DFT results

## orthorhombic NiRuTaO₆ (Pmn2₁)
r2SCAN+U results
formation energy: -1.99 eV atom⁻¹